First-principles data

r2SCAN+rVV10 predicts that ErYCBr2 (P3m1) has an energy spacing of the two uppermost valence bands of 0.00 eV.

r2SCAN+rVV10 predicts that ZnGa₂Te₂S₂ (#5) has an energy spacing of the two uppermost valence bands of 0.46 eV.